## methylated amorphous SiO2 (a model of SiOCH), with 2.8 Si-CH3 and 1.4 OH per nm², carrying the product of O-H* + Mo(cht)(CO)3 → O-Mo(CO)3(cht·H)*, reaction Mo(CO)3(cht·H)* + H2 → Mo(CO)2(cht·H)(H2)* + CO, supercell area of 1.45 nm²
HSE06-D3(BJ)//r²SCAN+rVV10 results
remark: not checked against measurements; an unconfirmed saddle; one patch of a glass that a learned potential made; the ligand could probably leave far faster unaided; the precursor's own reaction is doubtful; the slab may have a lower form
Ea from the adsorbed state: 0.81 eV
transition-state level, with the zero of energy at the separated reactants: 0.72 eV